With PBEsol, we obtain for the band of the C-H stretch of CH3 bonded to N (mixed with the symmetric C-H stretch of CH3 bonded to N; the 3rd highest in wavenumber of 3 such; 2 modes per cell) at the reacting site after the step N-H* + HfCp(NMe2)3 → N-Hf(C5H5)(NMe2)2* + HNMe2 on β-Si3N4(0001) with 6.0 NH2 and 6.0 NH per nm² (1.5 nm² cell) (remark: not checked against measurements; the product may have lower forms) an out-of-plane IR intensity per cell of 40 km/mol.